compound & space group & theory & result \\
\hline
Sr$_{2}$IrP & No. 11 & r2SCAN+rVV10 & DOS at the Fermi level 0.28 per eV per atom \\
TiNbNi$_{2}$Si$_{4}$ & No. 99 & r²SCAN & enthalpy of formation -0.58 eV per atom \\
VRh$_{4}$Zn$_{2}$Sn & No. 123 & r²SCAN & Drude plasma energy ħΩ_p 1.90 eV; r.m.s. Fermi speed 2.86 ×10⁵ m/s; ρ$_{0}$ × λ 43.7 ×10⁻¹⁶ Ω m²; plasma frequency along the direction where it is lowest 1.85 eV; ω$_{p}$,max 1.93 eV; ρλ product along the best axis 39.5 ×10⁻¹⁶ Ω m² \\
Rb$_{6}$Ag$_{2}$O & No. 186 & r²SCAN & mean atomic volume 43.0 A^3/atom \\